Task: estimate the PBE+D3(BJ) result for HfSSe [P2/m, No. 10] (remark: without LO-TO splitting).
Answer: highest zone-center phonon 310 cm⁻¹